Formula & Case & Theory & Remark & Isotropic ¹¹⁵In hyperfine coupling [MHz] & Principal ¹¹⁵In hyperfine value (smallest in size) [MHz] & Principal ¹¹⁵In hyperfine value (middle in size) [MHz] & Principal ¹¹⁵In hyperfine value (largest in size) [MHz] \\
\hline
non-crystalline In–Ga–Zn oxide with [In]:[Ga]:[Zn] = 3:1:1 & In atom (neighbours O at 2.06, 2.10, 2.12, 2.17 and 2.30 Å; nearest metal In at 3.23 Å; 4.41 Å from the defect) at an O vacancy (charge +1; the missing O was bonded to 3 In and 1 Ga; nearest metals In at 1.9 Å, Ga at 2.0 Å, In at 2.7 Å, In at 2.7 Å and In at 3.6 Å) & HSE06 on r2SCAN geometries & not checked against measurements; a learned potential made the glass; this method's Ga and In couplings were 30 to 70% too small in two measured radicals; the isotropic part lacks core polarization; this form is never the stable one in HSE06 & 99.0 & 96.0 & 96.0 & 106 \\
non-crystalline In–Ga–Zn oxide with [In]:[Ga]:[Zn] = 4:1:1 & In atom (neighbours O at 2.03, 2.10, 2.14, 2.24 and 2.35 Å; nearest metal In at 2.83 Å; 2.26 Å from the defect) at an O vacancy (charge +1; the missing O was bonded to 3 In; nearest metals In at 1.8 Å, In at 2.3 Å, In at 2.7 Å, In at 3.8 Å and In at 3.9 Å) & r2SCAN & not checked against measurements; a learned potential made the glass; it may ionize in a larger cell; this method's Ga and In couplings were 30 to 70% too small in two measured radicals; the isotropic part lacks core polarization; this form is never the stable one in HSE06 & 1235 & 1201 & 1203 & 1301 \\
amorphous InGaZnO4 of low density (5.24 g/cm³) & In atom (neighbours O at 2.10, 2.21, 2.27, 2.27, 2.27 and 2.43 Å; H at 2.31 Å; nearest metal Zn at 3.01 Å; 2.31 Å from the defect) at an O vacancy holding one H (charge 0; as H on metal; the missing O was bonded to 2 In and 1 Zn; nearest metals In at 1.8 Å, In at 1.9 Å, Zn at 2.2 Å, Zn at 2.5 Å and In at 3.5 Å) & r2SCAN & not checked against measurements; a learned potential made the glass; this method's Ga and In couplings were 30 to 70% too small in two measured radicals; the isotropic part lacks core polarization; this form is never the stable one in HSE06 & 173 & 170 & 170 & 179 \\
amorphous indium gallium oxide with an atomic In:Ga ratio of 1:1 & In atom (neighbours O at 2.05, 2.11, 2.24 and 2.26 Å; nearest metal Ga at 2.93 Å; 1.87 Å from the defect) with the most spin in its sphere at an O vacancy (charge +1; the missing O was bonded to 3 In and 1 Ga; nearest metals In at 1.9 Å, In at 2.1 Å, Ga at 2.4 Å, In at 2.6 Å and In at 3.8 Å) & HSE06 on r2SCAN geometries & not checked against measurements; a learned potential made the glass; this method's Ga and In couplings were 30 to 70% too small in two measured radicals; the isotropic part lacks core polarization; this form is never the stable one in HSE06 & 3287 & 3190 & 3193 & 3479 \\
amorphous indium gallium oxide with an atomic In:Ga ratio of 1:2 & In atom (neighbours O at 2.04, 2.09, 2.17, 2.17 and 2.25 Å; nearest metal Ga at 3.14 Å; 4.07 Å from the defect) at interstitial H (charge 0; as H on metal; nearest metals Ga at 2.0 Å, Ga at 2.7 Å, Ga at 2.8 Å, Ga at 3.0 Å and Ga at 3.1 Å) & r2SCAN & a learned potential made the glass; this method's Ga and In couplings were 30 to 70% too small in two measured radicals; the isotropic part lacks core polarization; this form is never the stable one in HSE06 & 50.7 & 48.6 & 49.0 & 54.5 \\
amorphous In-Ga-Zn oxide (In:Ga:Zn = 2:1:1) & In atom (neighbours O at 2.06, 2.09, 2.15, 2.22 and 2.57 Å; nearest metal Ga at 3.23 Å; 4.42 Å from the defect) at an O vacancy (charge +1; the missing O was bonded to 3 In and 1 Zn; nearest metals In at 2.0 Å, Zn at 2.1 Å, In at 2.3 Å, In at 2.3 Å and In at 3.7 Å) & HSE06 on r2SCAN geometries & not checked against measurements; a learned potential made the glass; it may ionize in a larger cell; this method's Ga and In couplings were 30 to 70% too small in two measured radicals; the isotropic part lacks core polarization; this form is never the stable one in HSE06 & 352 & 346 & 346 & 365 \\
amorphous indium zinc oxide with an atomic In:Zn ratio of 2:1 & In atom (neighbours O at 2.07, 2.13, 2.20 and 2.41 Å; nearest metal In at 3.06 Å; 1.82 Å from the defect) with the most spin in its sphere at an O vacancy (charge +1; the missing O was bonded to 3 In and 1 Zn; nearest metals In at 1.8 Å, In at 2.2 Å, Zn at 2.2 Å, In at 2.8 Å and In at 3.6 Å) & r2SCAN & not checked against measurements; a learned potential made the glass; it may ionize in a larger cell; this method's Ga and In couplings were 30 to 70% too small in two measured radicals; the isotropic part lacks core polarization; this form is never the stable one in HSE06 & 3622 & 3559 & 3563 & 3744 \\
non-crystalline In–Ga–Zn oxide with [In]:[Ga]:[Zn] = 2:3:1 & In atom (neighbours O at 2.10, 2.13, 2.16, 2.21, 2.23 and 2.36 Å; nearest metal Ga at 3.03 Å; 4.51 Å from the defect) at an O vacancy holding one H (charge 0; as H on metal; the missing O was bonded to 2 Ga and 1 Zn; nearest metals Zn at 2.1 Å, In at 2.1 Å, In at 2.5 Å, Ga at 3.2 Å and Ga at 3.6 Å) & r2SCAN & not checked against measurements; a learned potential made the glass; this method's Ga and In couplings were 30 to 70% too small in two measured radicals; the isotropic part lacks core polarization; this form is never the stable one in HSE06 & 89.7 & 88.1 & 88.7 & 92.2 \\